At the hybrid DFT (HSE06) level, Tc on Hf's site in monoclinic HfO2 [P21/c] (net spin 0 μB at charge -3 and 1 μB at charge -4, in a metastable form at charge -3) (remark: one charge is never the lowest (negative U); a lower electronic state was found; such values missed their lab check) shows a FWHM at 0 K of the luminescence from electron capture by a centre of charge -3 of 0.49 eV. According to optB88-vdW//rev-vdW-DF2, the MoN(CO)/Mo(110) adsorption system (remark: the same calculation in rev-vdW-DF2 missed its lab check) has a ΔEf (vs. Mo(s), CH₄(g), H₂O(g), NH₃(g), H₂(g)) of 0.14 eV. At the PBE0-D3(BJ)//ωB97X-D3(BJ) level, the gas-phase dissociative ionization e⁻ + TiMeCl → TiMe⁺ + Cl + 2 e⁻ (remark: not checked against measurements) shows a thermochemical threshold at 0 K of 11.31 eV. According to HSE06 on r2SCAN geometries, Ti interstitial at the interstitial-type Frank partial dislocation in Si [Fd-3m] (Burgers vector 1/3⟨111⟩, line along ⟨110⟩, fault plane (111), core structure: 5/7 ring, with every atom fourfold, one defect per 15.4 Å of line) (remark: the same calculation in r2SCAN missed its lab check) has an Eb to the dislocation (q = +1, Eb > 0 attractive) of 0.55 eV and an Eb to the dislocation (q = 0, Eb > 0 attractive) of 0.96 eV. According to HISS, an O vacancy near the interface of amorphous Al2O3 on amorphous InGaZnO4 (5.1 Å into the amorphous InGaZnO4 from interface 2, at a site bonded to 2 In + 2 Zn) (remark: one site in one model; shallow levels aren't counted; includes a wider rearrangement of the stack; a lower structure may be missing) has a most stable defect charge state with the Fermi energy at the amorphous InGaZnO₄ valence-band edge of 2 e and a q(EF = E_CBM), a-InGaZnO₄ of 0.00 e. According to LAK on r2SCAN geometries, an O atom (neighbours Ga at 1.86 Å (which has 5 O), Ga at 2.05 Å (5 O), In at 2.13 Å (5 O); 1.92 Å from the defect) at an O vacancy (charge +2; the missing O was bonded to 3 Ga; nearest metals Ga at 1.8 Å, Ga at 2.1 Å, Ga at 2.3 Å, In at 2.8 Å and Ga at 3.3 Å) in amorphous In-Ga-Zn oxide (In:Ga:Zn = 1:4:1) (remark: such values missed their lab check; a learned potential made the glass; includes a lasting rearrangement of the glass) has a C_Q(¹⁷O) of 4.21 MHz and a quadrupolar asymmetry parameter ηQ of 0.72. At the hybrid DFT (HSE06) level, a beryllium-on-gallium substitution in ZnInGaO₄ [R3m] (remark: not checked against measurements) shows a lowest charge state that is stable of -1 e. At the hybrid DFT (HSE06) level, B on Se's site in free-standing monolayer 2H-MoSe2 shows a favoured charge state q for EF in the middle of the gap of -1 e, a maximum stable defect charge q_max of 0.00 e and a stable charge state, min. of -1 e.